Computed values

Crystal, Symmetry, Case, Theory, Remark, Result
amorphous In-Ga-Zn-O (In:Ga:Zn = 3:1:1), -, "O atom (bonded to 2 In and 2 Ga; to 2 In and 1 Ga without the defect; 3.38 Å from the defect) at interstitial H (charge -1; as a hydroxyl; nearest metals Ga at 2.5 Å, In at 2.7 Å, Ga at 2.7 Å, In at 2.9 Å and Ga at 3.1 Å)", LAK on r²SCAN geometries, "such values missed their lab check; a learned potential made the glass; it may ionize in a larger cell; metals trap two of the electrons, and in HSE06 such forms are almost never as stable as charge +1; includes a lasting rearrangement of the glass; the sign means little, as η is near 1", ¹⁷O quadrupole coupling C_Q (eQV_zz/h) 3.00 MHz
pristine monoclinic HfO2(001), -, "surface Hf atom (bonded to 6 O, and to Cl of the adsorbate; 1.1 Å below the adsorbate-free surface's top heavy atom; one of 2 alike) beside intact adsorbed AlCl3, at a coverage of 0.95/nm²", r²SCAN ΔSCF on r²SCAN+rVV10 geometries, "its lab check passed, but had no case like this; the surface is metastable, as it has a lower form; at best metastable, as a reacted form is lower; less sure for a transition metal in a compound", XPS chemical shift of Hf 4f7/2 from the substrate component 0.22 eV; Hf 4f7/2 initial-state shift vs. the substrate line 0.09 eV; core-hole screening contribution to the Hf 4f7/2 BE shift relative to the substrate signal 0.13 eV
SiH3(NMe2) adsorbed on β-Si3N4(0001) with 6.0 Si-H and 6.0 NH per nm², -, "undissociated, 0.67 molecules/nm²", HSE06-D3//r²SCAN+rVV10, not checked against measurements, ΔE_ads (negative means binding) -0.60 eV
W (wolfram), No. 229, "ordered Cr-for-W substitution (1 per 16 W sites), neutral W15Cr supercell, space group Pm-3m", r²SCAN, good to about 1 Å³, volume change per Cr atom relative to the pure host -3.9 Å³